First-principles data

DFT-PBEsol gives monoclinic Pd₄SiGe₃ (Pm, No. 6) a mean distance from the Pd site to its 10 nearest neighbours of 2.708 Å.